Simulation summary

- Ba4Zn3Al4Si16 (P-43n): DFT-r2SCAN V/N 22 Å3/atom